compound & symmetry & functional & result \\
\hline
CaZnO2 & P-4m2 & r²SCAN & calculated density 4.406 g/cc; average nearest-neighbour interatomic distance 2.067 Å; a-axis lattice constant 3.842 Å; lattice parameter c 3.510 Å; ⟨d⟩ from the Ca site to its 4 NNs 2.258 Å \\
Ti2C & Fd-3m & GGA-PBEsol & incompressibility 149 GPa \\